Simulation summary

Q: What does r2SCAN0 give for monoclinic NaAgTl₂S₂Se₂ in C2 (remark: doubtful: it includes the strain energy of another functional's geometry)?
A: The energy of mixing from AgTlSSe and NaTlSSe in the I212121 structure is 4.265 meV/atom.